2×1-reconstructed (100) face of silicon with one hydrogen atom chemisorbed on every dimer atom, band of the twist of CH2 bonded to C and Si (mixed with the rock of CH3 bonded to C; the lower in wavenumber of 2 such; one mode per cell) at the reacting site after the step Si-H* + Si(nPr)Cl3 → Si-Si(nPr)Cl2* + HCl, 1.2 nm² supercell by DFT (PBEsol) (remark: not checked against measurements; the product may have lower forms) → infrared intensity I_⊥ (per cell, field perpendicular to the surface plane) 5.0 km/mol
freestanding HfO2 thin film with (111) surfaces and 5 cation layers derived from the cubic P-43m structure, adsorbate density 4 H2O/44 Å² on each face by r²SCAN+rVV10 (remark: not checked against measurements; the film left that phase as it relaxed, and what it became depends on the search; some molecules are loosely bound and turn easily; sensitive to the arrangement of H) → mean bond length in cation plane 1 from the higher-E_vac surface 2.104 angstrom, mean bond length in cation plane 2 from the higher-E_vac surface 2.098 angstrom, mean bond length in cation plane 3 from the higher-E_vac surface 2.102 angstrom, mean bond length in cation plane 4 from the higher-E_vac surface 2.103 angstrom, mean bond length in cation plane 5 from the higher-E_vac surface 2.111 angstrom
gaseous TiH2, name: titanium dihydride by r²SCAN-D4//ωB97X-D3(BJ) (remark: not checked against measurements) → VIE 7.73 eV, adiabatic IE with rearrangement upon ionization 6.90 eV, vertical first electron affinity 0.49 eV
wurtzite Al0.75Sc0.25N alloyed with Ca at 2.08% of the metal sites and O at 2.08% of the non-metal sites, fully relaxed Al35Sc12CaN47O supercell, one special quasi-random structure by r²SCAN+rVV10 → mean Bader charge on Al atoms 2.49 e, mean Bader charge on Sc atoms 1.89 e, mean Bader charge on Ca atoms 1.44 e, mean Bader charge on N atoms -2.34 e, mean Bader charge on O atoms -1.54 e
attack by OH⁻(aq) on the SiON model cluster Si(NHSiH3)(OSiH3)(OH)-OSiH3 with rupture of the Si–O bond, explicit solvation by 3 further H2O, 1 mol dm⁻³ etchant, by an associative mechanism by ωB97M-V/C-PCM//B3LYP-D4 (remark: this method missed its lab check; the change with temperature is unreliable) → log10 of the Eyring rate constant per bond (s⁻¹) at 80 °C and 1 M etchant 6.1
MeOH adsorbed on fluorinated rutile SnO2(110), with 4.7 terminal F and 4.7 bridging F per nm², non-dissociative adsorption, θ = 0.78 nm⁻² by r²SCAN+rVV10 (remark: not checked against measurements; depends on the slab's thickness) → adsorption energy (negative if bound) -0.87 eV
interstitial O at the coincidence interface of C54 TiSi2(001) with Si-terminated 3C-SiC(111), a single solute atom per 0.59 nm², 3:7 in-plane cell ratio, misoriented by 10.7°, SiC strained 1.6%/1%, shortest axis taken as a and longest as c by DFT (PBEsol) (remark: the same calculation in r2SCAN missed its lab check; an idealized interface, with no sites tried inside the SiC; includes a transfer of charge that parted faces wouldn't have) → Rice-Wang ΔW_sep per solute, solute retained on the cleaved SiC surface (< 0 embrittling) -0.73 eV
Ni/Si-terminated NiSi(111) with adsorbed SiClI2 by rev-vdW-DF2 → q_ads (Bader) -0.13 e, adsorption-induced work function change at a coverage of one adsorbate per 1.16 nm² 0.00 eV, top harmonic vibrational frequency of the adsorbed species 508 cm^-1